Formula  Space group  System  Functional  Calculated band-gap energy [eV]
(11-20)-oriented BaMgPdAl surface  R3m  11.2 Å thick film  DFT (PBEsol)  0.00
(110)-oriented VRu2Ga surface  Fm-3m  8.4 Å thick film  HSE06 hybrid DFT  0.00
(100)-oriented Ca4Mg surface  I4/m  9.6 Å thick film  r2SCAN meta-GGA  0.00
Hf2Ti2Se5Te3  Pm  2D slab, 2 ML  optPBE-vdW  0.00
Zr8Sn  -  (110) slab, approx. thickness: 14 Å, orientation: {100} (parent cubic basis), substitution: Hf for outermost Zr  HSE06 hybrid DFT  0.00
(010)-oriented CaAg3Ga3 surface  P21/m  8.7 Å thick film  HSE06 hybrid DFT  0.00
(001)-oriented KZrF5 surface  Immm  9.1 Å thick film  HSE06 hybrid DFT  8.30
B4PN3  Imm2  -  DFT-LDA  1.13